Computed values

amorphous phase of InGaZnO$_{4}$ (270 K/ps quench), O atom (bonded to 2 In and 1 Ga; 2.55 Å from the defect) at an O vacancy holding one H (charge +1; as H on metal; the missing O was bonded to 2 In and 2 Ga; nearest metals Ga at 1.9 Å, In at 2.2 Å, Ga at 2.6 Å, In at 2.8 Å and In at 3.5 Å) | LAK on r2SCAN geometries (remark: such values missed their lab check; a learned potential made the glass) | quadrupole coupling C_Q of ¹⁷O 4.44 MHz